* Cd3PbS4 in #221: DFT (PBEsol) cell volume per atom 21.0 A^3/atom